Simulation summary

We ran PBEsol on H interstitial at the 1/2⟨111⟩ screw dislocation in elemental tantalum (Ta) (Im3̄m) (1/2⟨111⟩ dislocation, line along ⟨111⟩, one defect every 8.5 Å along the dislocation) and found that its H nearest-neighbour distance in bulk is 1.90 angstrom and its Löwdin charge of H in the bulk is -0.10 e.